Calculated properties

We ran RPBE ΔSCF on r²SCAN+rVV10 geometries on a surface Co atom (bonded to 9 Co, and to Cl of the adsorbate; level with the adsorbate-free surface's top heavy atom; one of 6 alike) beside reacted GaCl3 (split into ClGa (on Co) and 2 × Cl (on Co)) on Co(0001) (clean surface) (coverage 1.19 per nm²) (remark: its lab check passed, but had no case like this; other products may be lower; about the mean of a spin-split line) and found that its binding energy offset of the cobalt 2p3/2 photoemission peak from the substrate's own peak is -0.24 eV.